DFT results

ThPd5Cd2 in P4/mmm by r2SCAN -> density 11.62 g/cm³, energy above competing phases 4 meV/atom, cohesive energy 4.27 eV/atom, states at Fermi level 0.21 per eV per atom
HfTa<sub>2</sub>B<sub>2</sub>C<sub>2</sub> in P-6m2, rich: C by PBEsol -> surface energy of the lowest termination of the easiest face at the C-rich limit 3.38 J/m², work function of the lowest termination of the easiest face at the C-rich limit 6.30 eV